crystal; symmetry; case; method; E_strain [meV per atom]; ⟨σ∥⟩ (tension positive) [GPa]
trigonal Cd2MgO3; P-3m1, #164; +1.5% biaxial strain in the (0001) plane, other dimensions held; PBEsol; 4.856; 4.573